{"formula": "KHo2CuSe4", "sg": "Cmcm", "xc": "DFT-r2SCAN", "shear modulus [GPa]": 29, "Young's modulus [GPa]": 74}
{"formula": "La4GeTe3", "sg": "Cmmm", "xc": "r2SCAN+rVV10", "density [g/cm³]": 6.32, "energy above competing phases [meV/atom]": 2, "cohesive energy [eV/atom]": 5.25, "states at Fermi level [per eV per atom]": 0.42}